Y2C(0001)/Se(10-10) interface
functional: r2SCAN+rVV10 with HSE06 band edges
remark: this method failed a lab check: a barrier's change between two metals on one substrate
barrier height ΦBn: 1.02 eV
barrier height ΦBp: 0.553 eV

ErMg(100)/Cu2ZnGeS4(001) junction
functional: r2SCAN+rVV10
shortest nearest-neighbor distance across the interface: 2.43 Å
potential step due to the interface dipole: -1.78 eV

PdP2O6(210) on top of As2Te3(001)
functional: r2SCAN+rVV10 with HSE06 band edges
Ev(PdP2O6) - Ev(As2Te3): -1.81 eV
Ec(PdP2O6) - Ec(As2Te3): 1.48 eV

AgI(110) on top of GaAs(110)
functional: r2SCAN+rVV10 with HSE06 band edges
Ev(AgI) - Ev(GaAs): -0.570 eV
Ec(AgI) - Ec(GaAs): 0.400 eV